Simulation summary

Compound, Symmetry, System, Functional, Seebeck coefficient S at T = 900 K and doping concentration 1e+18 cm⁻³ [uV/K], Seebeck coefficient S at T = 900 K and doping concentration 1e+19 cm⁻³ [uV/K], Seebeck coefficient S at T = 900 K and doping concentration 1e+20 cm⁻³ [uV/K], Seebeck coefficient S at T = 900 K and doping concentration 1e+21 cm⁻³ [uV/K]
AgPt2Se3, P-3m1, electrons, HSE06 with spin–orbit coupling, -315, -360, -260, -94